DFT results

PBEsol run on Si: silicon with 1 As and 1 C added, and 3 Si removed, structure ce8ae5 finished: total energy change from the initial state = -0.20 eV